Calculated properties

With r2SCAN+rVV10, we obtain for rutile TiO2 with 1 O replaced by N and 1 by F in a supercell of 16 formula units (lowest arrangement found, stress-free, space group Fmm2, the ideal rutile cell's axes a ≤ b) (remark: this method missed its lab check; functionals disagree on how polar it is; the cell is polar, so this may be a frozen ferroelectric's response; undoped rutile TiO2 comes out much too soft) a soft-mode frequency along a of 26 cm-1, a soft-mode frequency along b of 26 cm-1, a soft-mode frequency along c of 54 cm-1, a soft-mode share of the ionic permittivity along a of 0.83, a soft-mode share of the ionic permittivity along b of 0.83 and a soft-mode share of the ionic permittivity along c of 0.52.
Calculations on perovskite SrTiO3 with 1 Mg for Ti and 2 Ta for Ti in 8 formula units (lowest arrangement found, stress-free, space group P1, pseudocubic axes a ≤ b ≤ c) with DFT-PBEsol (remark: the same calculation in r2SCAN+rVV10 missed its lab check; the cell is polar, so this may be a frozen ferroelectric's response; its symmetry isn't settled; omits the quantum motion that keeps real SrTiO3 non-polar) yield a soft-mode frequency along a of 72 cm-1, a soft-mode frequency along b of 72 cm-1, a soft-mode frequency along c of 126 cm-1, a soft-mode share of the ionic permittivity along a of 0.48, a soft-mode share of the ionic permittivity along b of 0.37 and a soft-mode share of the ionic permittivity along c of 0.22.
With r2SCAN+rVV10, we obtain for Ruddlesden-Popper Sr3Zr2O7 ((001) film at +2% biaxial strain, space group Cmc21, the ideal Ruddlesden-Popper cell's axes a ≤ b) (remark: this method missed its lab check; the cell is polar, so this may be a frozen ferroelectric's response; r2SCAN+rVV10 missed a lab check of how strain shifts anatase's soft mode) a soft-mode frequency along a of 95 cm-1, a soft-mode frequency along b of 95 cm-1, a soft-mode frequency along c of 150 cm-1, a soft-mode share of the ionic permittivity along a of 0.16, a soft-mode share of the ionic permittivity along b of 0.16 and a soft-mode share of the ionic permittivity along c of 0.21.
Calculations on perovskite SrTiO3 with 1 Zr for Ti in 4 formula units ((001) film clamped to the lattice of SrRuO3, space group P4, pseudocubic axes a ≤ b) with r2SCAN+rVV10 (remark: this method missed its lab check; functionals give different space groups; for one orientation of the dopants; the cell is polar, so this may be a frozen ferroelectric's response; r2SCAN+rVV10 missed a lab check of how strain shifts anatase's soft mode; omits the quantum motion that keeps real SrTiO3 non-polar) yield a soft-mode frequency along a of 40 cm-1, a soft-mode frequency along b of 40 cm-1, a soft-mode frequency along c of 165 cm-1, a soft-mode share of the ionic permittivity along a of 0.27, a soft-mode share of the ionic permittivity along b of 0.27 and a soft-mode share of the ionic permittivity along c of 0.32.